Computed values

* Ba₂CaCu₃O₆ (space group P4/mmm, no. 123): r2SCAN formation energy -1.89 eV/atom
* KIn₂GaBr₄ (space group P2/m, no. 10): r²SCAN+rVV10 electron mass (along b) 0.24 m_e, electron mass (along [101]) 0.29 m_e, electron mass (along [10−1]) 0.88 m_e
* Li2RhOsO6 (space group R3): r2SCAN sizes of spin moments (with spin-orbit coupling, Os) 0.24 μB, net spin moment (with spin-orbit coupling) 0.55 μB per formula unit
* Ge₂ON₂ (space group Cc, no. 9): r2SCAN nearest neighbours (Ge–O) 1.77 Å, nearest neighbours (Ge–N) 1.82 Å
* La₅MgAg₄ (space group P4/mmm, no. 123): r2SCAN formation energy -0.23 eV/atom
* Sr₆Ca₂Mn₃Fe₅O₂₄ (space group P2, no. 3): r²SCAN+U mean Bader basin volume (Sr) 14.7 Å³, mean Bader basin volume (Ca) 11.7 Å³, mean Bader basin volume (Mn) 6.6 Å³, mean Bader basin volume (Fe) 6.6 Å³, mean Bader basin volume (O) 11.7 Å³
* Ba₂MgS₃ (space group Pnma, no. 62): r²SCAN+rVV10 volume 27.5 Å³/atom
* Sn₂H₃CPO₃Cl₂ (space group P-1, no. 2): r²SCAN+rVV10 shear modulus 11.6 GPa, Young's modulus 28.7 GPa, Poisson ratio 0.23, density 3.51 g/cm³, hydrostatic bulk modulus 16.9 GPa, universal anisotropy index 1.1
* FrPaZrTe5 (space group Pmma): r²SCAN+rVV10 sizes of spin moments (with spin-orbit coupling, Pa) 0.36 μB
* RbRa4O5 (space group C2/m): r2SCAN resistivity times mean free path along worst axis 326 ×10⁻¹⁶ Ω m², spin polarisation of current -100 %
* K2TlGeBr5 (space group Cmc21): r²SCAN+rVV10 energy above hull 51 meV/atom, cohesive energy 2.99 eV/atom, density 4.30 g/cm³, formation energy with spin-orbit coupling -1.233 eV/atom
* La₂Co (space group C2/m, no. 12): r2SCAN electrons per atom (filled shells, La 5d) 2.3, band centre from the Fermi level (filled shells, La 5d) -1.60 eV, electrons per atom (filled shells, La 4f) 0.2, band centre from the Fermi level (filled shells, La 4f) -1.42 eV, electrons per atom (filled shells, Co 3d) 7.9, band centre from the Fermi level (filled shells, Co 3d) -1.74 eV
* Ag₄GaAl₃ (space group C2/m, no. 12): r2SCAN absorption of a small sphere in water (400 to 700 nm) 10 μm²/μm³, absorption of a small sphere in water (700 to 1350 nm) 2.8 μm²/μm³
* C2H6PONSCl2 (space group P-1): r²SCAN+rVV10 formation energy -0.37 eV/atom
* Y₈CSe₃S₄ (space group R-3m, no. 166): r2SCAN unscreened plasma energy of free electrons 3.35 eV, lowest plasmon 17.38 eV, plasmonic quality −ε1/ε2 at 633 nm 0.65, sunlight absorbed by an opaque piece 48 %, daylight through a 10 nm film 69 %, width of hyperbolic range 0.00 eV
* CoIrSn4 (space group P4/mmm): r2SCAN volume 20.4 Å³/atom